Q: What does r2SCAN give for an O atom (neighbours Ga at 1.82 Å (which has 4 O), Ga at 1.91 Å (4 O), Ga at 1.92 Å (4 O); 1.84 Å from the defect) at an O vacancy (charge +2; the missing O was bonded to 1 In and 2 Ga; nearest metals Ga at 1.9 Å, Ga at 2.2 Å, In at 2.7 Å, Ga at 3.2 Å and Zn at 3.5 Å) in amorphous InGaZnO4 with a low mass density of 5.24 g cm⁻³ (remark: such values missed their lab check; a learned potential made the glass)?
A: The ¹⁷O quadrupole coupling C_Q (eQV_zz/h) is 6.30 MHz and the asymmetry parameter of the nuclear quadrupole interaction is 0.13.